Computed values

Q: What does G₀W₀@r2SCAN (with r2SCAN's spin-orbit coupling added) give for lanthanum scandium oxide (La3ScO6) in R-3, No. 148?
A: The calculated min. direct gap (G0W0, incl. SOC) is 6.50 eV and the smallest vertical gap minus band gap by single-shot GW including spin-orbit effects is 0.00 eV.

Task: estimate the G₀W₀@r2SCAN (with r2SCAN's spin-orbit coupling added) result for silver cadmium gallium selenide (AgCd2GaSe4) in Cm, No. 8.
Answer: calculated min. direct gap (G0W0, incl. SOC) 0.50 eV and smallest vertical gap minus band gap by single-shot GW including spin-orbit effects 0.00 eV

Task: estimate the G₀W₀@r2SCAN (with r2SCAN's spin-orbit coupling added) result for magnesium zinc arsenide (MgZn2As2) in P-3m1, No. 164.
Answer: calculated min. direct gap (G0W0, incl. SOC) 1.67 eV and smallest vertical gap minus band gap by single-shot GW including spin-orbit effects 0.88 eV

Task: estimate the G₀W₀@r2SCAN (with r2SCAN's spin-orbit coupling added) result for potassium zinc scandium telluride (KZnScTe3) in Cmcm, No. 63.
Answer: calculated min. direct gap (G0W0, incl. SOC) 2.03 eV and smallest vertical gap minus band gap by single-shot GW including spin-orbit effects 0.02 eV

Q: What does G₀W₀@r2SCAN (with r2SCAN's spin-orbit coupling added) give for chalcopyrite silver aluminum disulfide?
A: The calculated min. direct gap (G0W0, incl. SOC) is 3.43 eV and the smallest vertical gap minus band gap by single-shot GW including spin-orbit effects is 0.00 eV.

Q: What does G₀W₀@r2SCAN (with r2SCAN's spin-orbit coupling added) give for barium lead titanium oxide (BaPbTi2O6) in Amm2, No. 38?
A: The calculated min. direct gap (G0W0, incl. SOC) is 3.63 eV and the smallest vertical gap minus band gap by single-shot GW including spin-orbit effects is 0.00 eV.

Q: What does G₀W₀@r2SCAN (with r2SCAN's spin-orbit coupling added) give for silver zinc aluminum telluride (AgZn2AlTe4) in I-42m, No. 121?
A: The calculated min. direct gap (G0W0, incl. SOC) is 2.12 eV and the smallest vertical gap minus band gap by single-shot GW including spin-orbit effects is 0.00 eV.

Task: estimate the G₀W₀@r2SCAN (with r2SCAN's spin-orbit coupling added) result for InAsSe in Pnma.
Answer: calculated min. direct gap (G0W0, incl. SOC) 1.45 eV and smallest vertical gap minus band gap by single-shot GW including spin-orbit effects 0.02 eV

Q: What does G₀W₀@r2SCAN (with r2SCAN's spin-orbit coupling added) give for potassium gallium telluride (KGaTe2) in I-42d, No. 122?
A: The calculated min. direct gap (G0W0, incl. SOC) is 2.42 eV and the smallest vertical gap minus band gap by single-shot GW including spin-orbit effects is 0.00 eV.

Task: estimate the G₀W₀@r2SCAN (with r2SCAN's spin-orbit coupling added) result for Zn2SeS in P-4m2.
Answer: calculated min. direct gap (G0W0, incl. SOC) 3.05 eV and smallest vertical gap minus band gap by single-shot GW including spin-orbit effects 0.00 eV

Task: estimate the G₀W₀@r2SCAN (with r2SCAN's spin-orbit coupling added) result for Cd3ZnS4 in P-43m.
Answer: calculated min. direct gap (G0W0, incl. SOC) 2.58 eV and smallest vertical gap minus band gap by single-shot GW including spin-orbit effects 0.00 eV

Q: What does G₀W₀@r2SCAN (with r2SCAN's spin-orbit coupling added) give for silver mercury indium sulfide (AgHg2InS4) in I-42m, No. 121?
A: The calculated min. direct gap (G0W0, incl. SOC) is 0.65 eV and the smallest vertical gap minus band gap by single-shot GW including spin-orbit effects is 0.00 eV.